* orthorhombic Au1 Li7 N2 [Cmmm], neutral Au monovacancy (V(Au)), supercell size: 40 atoms, reference: pure elements: PBEsol formation energy E$_f$ 0.65 eV
* orthorhombic TiAuZnGa [Pmmm], neutral Ga on the Au site, 32-atom supercell, referenced to the pure elements: r2SCAN formation energy E$_f$ -0.32 eV
* monoclinic Ge$_5$Si$_{11}$ [Cm], neutral missing Ge atom (site 2 of 5), Ge-rich case, periodic cell with 32 atoms: SCAN (remark: doubtful: it includes the strain energy of another functional's geometry) formation energy E$_f$ 3.66 eV
* rhombohedral Mn$_2$Cr$_3$FeO$_8$ [R$\bar{3}$m], neutral Fe on the Mn site, 28-atom supercell, referenced to the pure elements: r2SCAN+rVV10 (remark: doubtful: the run may have ended in a false, metastable or unconverged electronic or spin state) formation energy E$_f$ 1.60 eV
* trigonal Hf$_3$Ti$_2$Se$_9$Te [P3m1], neutral Te on the Ti site (next to 6 Se), 45-atom supercell, referenced to the pure elements: PET-OMAD-S (machine-learned potential) (remark: doubtful: it includes the strain energy of another functional's geometry) formation energy E$_f$ 3.27 eV
* triclinic TaNbC$_2$ [P$\bar{1}$], neutral missing C atom (site 5 of 5), 32-atom supercell, referenced to the pure elements: HSE06 (remark: doubtful: it includes the strain energy of another functional's geometry) formation energy E$_f$ 0.27 eV
* cubic V$_6$GeSb [Pm$\bar{3}$], neutral N in an interstitial position, 32-atom supercell, referenced to the pure elements: PET-MAD-S 1.6 (machine-learned potential) formation energy E$_f$ 0.07 eV
* Hf3GeO8 [P2/m], neutral O interstitial, 24-atom cell, from the pure elements: HSE06 (remark: doubtful: it includes the strain energy of another functional's geometry) formation energy E$_f$ 1.38 eV